Computed values

crystal & space group & functional & calculated E$_{g}$ [eV] \\
\hline
BiInO$_{2}$F$_{2}$ & P2$_{1}$/c & HSE06 hybrid DFT & 3.17 \\